First-principles data

compound	symmetry	case	theory	remark	result
α-cristobalite SiO₂(101) with a single-silanol density of 4.9 nm⁻²	-	reaction O-H* + SiHMe(OEt)2 → O-SiHMe(OEt)* + EtOH (first ligand exchange), calculated in a cell of 1.63 square nanometers	HSE06-D3(BJ)//r²SCAN+rVV10 with a ωB97M-V cluster correction	not checked against measurements	energy change on reactant adsorption (adsorbed minus separated) -1.08 eV; overall reaction energy ΔE (isolated reactants → isolated products) -0.67 eV; ΔE (separated reactants → adsorbed products, before desorption) -1.11 eV; energy of desorption of the volatile reaction product 0.45 eV
MgO	Fm-3m	Au on Mg's site, net spin 1 μB at charge +2 and 2 μB at charge +1	HISS	the spin is unsure; this method missed its lab check	(2+/1+) CTL above the VBM 1.84 eV; (2+/1+) CTL below the CBM 5.97 eV
GaN(10-10) with coadsorbed NH₂ (one on each surface Ga) and H (one on each surface N)	-	etch step *Ga + *NH + HF(g) + H2O(g) → *Ga-F + *NH-H + H2O(g) (HF splitting its H-F bond over Ga and NH, with H2O as the proton's relay), computational cell spanning 0.99 nm² in the surface plane	transition-state theory on rev-vdW-DF2//r²SCAN+rVV10	not checked against measurements; a lower path may exist; the products lie above the transition state	log10 of the rate constant in s⁻¹ for passage from the adsorbed state through the TS at 25 °C -28.8; log10 of the rate constant in s⁻¹ for passage from the adsorbed state through the TS at 250 °C -10.7; log10 of the rate constant in s⁻¹ for passage from the adsorbed state through the TS at 600 °C -1.0
polar orthorhombic HfO₂	Pca2₁	Si-Sc pair (Si(Hf)–Sc(Hf)), charge 0, spin 1/2, about C1 symmetry, nucleus: Hf with 7 O at 2.05 to 2.37 Å, 3.57 Å from the atom with the most spin	r²SCAN on HSE06 geometries	a lower, rearranged state exists; the electron may be partly the host's own	Voronoi spin population of the atom -0.001 electrons
a-InZnO (In:Zn = 2:1)	-	O atom (bonded to 3 In; 3.66 Å from the defect) at interstitial H (charge +1; as a hydroxyl; nearest metals In at 2.7 Å, In at 2.8 Å, Zn at 2.8 Å, In at 2.9 Å and In at 3.1 Å)	HSE06 on r²SCAN geometries	such values missed their lab check; a learned potential made the glass	¹⁷O NMR quadrupolar coupling parameter C_Q 4.31 MHz
reactant complex of the gas-phase protolysis Ir(cod)Cp + HCOOH → Ir(HCOO)(cod) + CpH	-	singlet; cod: 1,5-cyclooctadiene	PW6B95-D3(BJ)//ωB97X-D3(BJ)	not checked against measurements	ΔH_298 with respect to the isolated reactants -34.4 kJ/mol
β-Si3N4(0001) with 6.0 NH2 and 6.0 NH per nm²	-	surface N atom (bonded to 2 H and Si, and to Ni of the adsorbate; donating an H bond to N; level with the adsorbate-free surface's top heavy atom) beside the adsorbed product of the step Ni(CO)4 → Ni(CO)3* + CO, coverage 0.67 per nm²	PBEsol ΔSCF on r²SCAN+rVV10 geometries	its lab check passed, but had no case like this; the product may have lower forms	N 1s core-level binding energy (CLBE, from the surface's pre-adsorption vacuum level, aligned to one measured peak) 402.47 eV; N 1s binding energy shift relative to the substrate peak 1.92 eV
Zn and Mo co-doped wurtzite GaN (37.5% and 12.5% of cation sites, respectively)	-	0 GPa, Ga₂₄Zn₁₈Mo₆N₄₈ quasirandom supercell, single configuration, one polar domain	HSE06 hybrid DFT	not checked against measurements; only r2SCAN+rVV10 found the lowest electronic state	second-order elastic constant C11 261 GPa; second-order elastic constant C12 110 GPa; second-order elastic constant C13 81 GPa; second-order elastic constant C33 238 GPa; second-order elastic constant C44 66 GPa
H-terminated Si(111) (initially one H per surface Si) with 0.9 H atoms per nm² replaced by I	-	recoil ejection of SiI from the surface, 30.81 eV of recoil energy imparted along the outward normal to the entire SiI moiety, attached via 3 Si–Si bonds with its Si lying 2.49 Å beneath the topmost atom, 1.15 nm² simulation cell, 0 K, single run	r²SCAN molecular dynamics	-	magnetic moment summed over the atomic spheres of the SiI at 8.57 fs 0.00 Bohr magnetons; magnetic moment summed over the atomic spheres of the SiI at 17.36 fs 0.00 Bohr magnetons; magnetic moment summed over the atomic spheres of the SiI at 26.26 fs 0.22 Bohr magnetons; magnetic moment summed over the atomic spheres of the SiI at 35.29 fs 0.22 Bohr magnetons; magnetic moment summed over the atomic spheres of the SiI at 44.46 fs 0.15 Bohr magnetons; magnetic moment summed over the atomic spheres of the SiI at 53.79 fs 0.16 Bohr magnetons
nitrogen on the silicon site near the Si₃N₄/silicon(001) interface	-	depth in Si = 4.3 Å, relative to interface 1	TASK	one site in one model; a metastable level in HSE06; the same calculation in HSE06 missed its lab check	Fermi energy relative to the Si VBM at which charge states +1 and 0 are equally stable 0.79 eV; Fermi energy relative to the Si VBM at which charge states 0 and -1 are equally stable 0.68 eV
the reaction AlCl3* → AlCl2* + Cl* on Al-terminated RuAl(100) precovered with 1.9 PF3 per nm²	-	1.07 nm² cell	r²SCAN+rVV10//rev-vdW-DF2	the same calculation in rev-vdW-DF2 missed its lab check on clean surfaces' barriers; the clean surface's value is doubtful	change in apparent activation energy relative to the clean surface, both measured from the gas phase -0.08 eV
iron at the coincidence-lattice interface of molybdenum (110) with the (0001) face of β-phase Si₃N₄	-	solute coverage 1 atom per 1.05 nm², 15:2 coincidence cell, 19.5° rotation, Si₃N₄ strained 3.6% and 1.5%	RPBE	the same calculation in r2SCAN missed its lab check; an idealized interface, with no sites tried inside the Si3N4; the fracture surfaces are metastable	Rice-Wang embrittlement energy per solute atom, signed negative for embrittlers and positive for cohesion enhancers, solute ending up on the Mo fracture surface 0.54 eV
[Ce(C₂O₄)(OH)(H₂O)₅]⁺ cation in water	-	square antiprismatic, singlet, ligand bound by 2 carboxyl O; ligand, in any protonation state: oxalate	B3LYP-D4/C-PCM with no outer waters	-	maximum harmonic frequency ω_max 3832 cm^-1
4H-SiC	-	C-Ti pair (Cᵢ–Ti(Si)), 4H polytype, charge +1, spin 1/2, on the quasi-cubic site of Si, about Cs symmetry, nucleus: Ti with 6 C at 1.98 to 2.59 Å, part of the defect, 2.31 Å from the atom with the most spin	PBEsol on HSE06 geometries	not checked against measurements; this charge is never the stable one	CQ(⁴⁷Ti) 54.9 MHz
slab model of the orthorhombic Pca21 Hf₀.₅Zr₀.₅O₂ (111) surface (free-standing, 10 cation layers)	-	c-axis polarization, alternating hafnium and zirconium planes, uptake of 1 OH⁻ per 45 Å² on the positive face and as many H⁺ on the negative face	one-shot HSE06 on r²SCAN+rVV10 orbitals and geometries	not checked against measurements; sensitive to the arrangement of H; the k-mesh can miss a band edge	electron affinity from the bulk CBM at the positive polar surface 2.14 eV; χ (bulk CBM, P⁻ surface) 1.19 eV
hydroxyl-covered (0001) face of alpha-Al₂O₃ bearing 15.3 bridged OH groups per square nanometre	-	surface O atom (bonded to H and 2 Al, and to Ti of the adsorbate; donating an H bond to O; 0.2 Å above the adsorbate-free surface's top heavy atom) beside intact adsorbed Ti(OEt)4, adsorbed at an areal density of 0.73/nm²	r²SCAN ΔSCF on r²SCAN+rVV10 geometries	its lab check passed, but had no case like this	O 1s core-level binding energy (CLBE, from the surface's pre-adsorption vacuum level, aligned to one measured peak) 535.87 eV; O 1s binding energy shift relative to the substrate peak 1.63 eV; initial-state component of the O 1s binding energy shift with respect to the substrate line 1.41 eV; final-state (screening) contribution to the O 1s binding energy shift from the substrate line 0.22 eV
WC	P-6m2	K diffusion via vacancies, W-site substitutional–vacancy pair, vacancy also on the W site	r2SCAN meta-GGA	not checked against measurements; may not be converged with the cell's size	solute–vacancy binding energy (positive = attractive) 2.84 eV
surface reaction SiCl₂CH₃_ads → CH₃_ads + SiCl₂_ads on Mo₅Si₃(110), Si termination	-	-	optB88-vdW//rev-vdW-DF2	the same calculation in rev-vdW-DF2 missed its lab check	reaction barrier measured from the adsorbed reactant 1.27 eV
Cl-modified Mo(100) (2.5 Cl nm⁻² added to the bare surface)	-	recoil ejection of Cl from the surface, outermost Cl atom with 2 Cl-Mo bonds to the surface, recoil along the outward surface normal, 0.79 nm² cell, 0 K	r2SCAN meta-GGA	-	mean chlorine-molybdenum bond length to the surface before the kick 2.50 Å; Bader partial charge on the recoil chlorine atom before it is kicked -0.61 e; avg. Bader charge (bonded Mo neighbors, pre-kick) 0.22 e
a-GaZnO (Ga:Zn = 5:1)	-	O atom (bonded to 3 Ga; 2.66 Å from the defect) at an O vacancy with one H 2.9 Å away (charge -1; as H on metal; the missing O was bonded to 3 Ga; the metals nearest to the vacant site are Ga at 1.6 Å, Ga at 1.6 Å, Ga at 2.1 Å, Ga at 3.4 Å and Ga at 3.4 Å)	LAK on r²SCAN geometries	such values missed their lab check; a learned potential made the glass; metals trap two of the electrons	¹⁷O NMR quadrupolar coupling parameter C_Q 4.32 MHz
amorphous-phase GeSe	-	reaction Ge-Ge + NH3 → Ge-NH2 + H-Ge of one molecule with one Ge-Ge bond, typical 2.47 Å Ge–Ge bond, attacked Ge bonded to 2 Se and 2 Ge, leaving Ge to 2 Se and 2 Ge at angles 91°, 102°, 151° to the bond, molecule adjacent but unreacted	r²SCAN+rVV10	a learned potential made the glass	Ge···Ge separation between the attacked centre and the departing atom 2.49 Å; interatomic distance from the attacked Ge center to the N of the reacting molecule 2.16 Å; distance of the transferred hydrogen atom from the molecule's nitrogen atom 1.03 Å; Ge(leaving)–H(transferred) distance 3.00 Å
rutile TiO₂	P4₂/mnm	Cr incorporated on the Ti sublattice (Cr(Ti)), spin magnetic moments of 0 and 1 μB in charge states +2 and +1, respectively	r2SCAN meta-GGA	a lower electronic state was found; depends on the cell's size; from an extrapolated curve; such barriers missed their lab check, and real ones can be far lower	electron capture barrier Eb (classical, CCD, initial charge state q = +2) 0.35 eV
gas-phase dissociation WO2(OtBu)2 → WO(OtBu)2 + O	-	-	r²SCAN-D4//ωB97X-D3(BJ)	not checked against measurements	bond dissociation energy at 0 K 7.32 eV
reaction NiCp2* → Ni(cyclo[CCHCHCHCH])(Cp)* + H* on Ni/Si-terminated NiSi(111) precovered with 5.2 CH3 per nm²	-	1.54 nm² of surface per periodic cell	rev-vdW-DF2	this method missed its lab check on clean surfaces' barriers; the barrier may be too high, as the path starts above the reactants' lowest state; the layer rearranges into a higher form than its reference, and a lower one may exist	reaction barrier measured from the adsorbed reactant 1.34 eV; TS energy vs. gas-phase reactant 0.80 eV; change in apparent activation energy relative to the clean surface, both measured from the gas phase 1.74 eV